When tetragonal Tl2CdGeTe4 [I-42m] (+1% uniaxial strain along [001]) is calculated with DFT (PBEsol), the average transverse strain is -0.309 %.

When trigonal MgCdZnO3 [P3m1] (+0.75% uniaxial strain along [1-100]) is calculated with CHGNet 0.3.0 (machine-learned potential), the lowest zone-center optical phonon frequency (negative if imaginary) is 70.60 1/cm.

When SiSn [F-43m] is calculated with DFT (PBEsol), the total energy with respect to the P-3m1 structure is -83.48 meV atom⁻¹.

When orthorhombic VW3 [Cmmm] is calculated with AM05, the lowest zone-center optical phonon frequency (negative if imaginary) is 99.13 1/cm.

When FeZn4O5 [P1] is calculated with r2SCAN meta-GGA, the largest atomic spin magnetic moment is 3.730 μ_B.

When rhombohedral ordered PtGe0.25Si0.75 [R3m] is calculated with vdW-DF-C09, the mean density of states in a window of roughly ±0.2 eV centred on EF is 0.236 states/eV per atom.

We ran DFT-LDA on rhombohedral Sb2Te2S [R3m] and found that its lowest zone-center optical phonon frequency (negative if imaginary) is 53.96 1/cm.

When tetragonal ordered Si0.5Ge0.5O2 [I41md] (-1% uniaxial strain along [001]) is calculated with PET-MAD-S 1.6 (machine-learned potential), the volume per atom is 8.5 Å3/atom.

When tetragonal ZnLa4HgSe8 [I-4] (-2% biaxial strain in the (001) plane) is calculated with PET-OMat-S (machine-learned potential), the volume per atom is 31.8 Å3/atom.

We ran DFT (PBE) on cubic AgPt3 [Pm-3m] (on the lattice of CuPt3) and found that its B0 is 307 GPa.

We ran BLYP on Sr2CdFeO4 [I4/mmm] (-2.4% biaxial strain in the (100) plane) and found that its mean density of states in a window of roughly ±0.2 eV centred on EF is 0.508 states/eV per atom, its near-EF spin polarization is -71.15 % and its largest atomic spin magnetic moment is 2.440 μ_B.

We ran DFT (PBE) on Ruddlesden-Popper Sr3Mo2O7 [I4/mmm] (+1% biaxial strain in the (001) plane) and found that its volume per atom is 13.9 Å3/atom.

We ran PET-OMAD-S (machine-learned potential) on anti-Ruddlesden-Popper Ca4P2O (+0.75% biaxial strain in the (110) plane) and found that its volume per atom is 21.3 Å3/atom.

We ran DFT (PBEsol) on orthorhombic RuTiS4 [Cmmm] and found that its formation energy is -0.75 eV per atom.

When orthorhombic AuBi4 [Ccce] is calculated with revPBE+D3(BJ), the volume per atom is 28.8 Å3/atom.

We ran revPBE on orthorhombic ordered AlP0.5As0.5 [Ima2] (remark: doubtful: it includes the strain energy of another functional's geometry) and found that its relative energy E_rel (reference: P-4m2 ordering) is 0.787 meV atom⁻¹.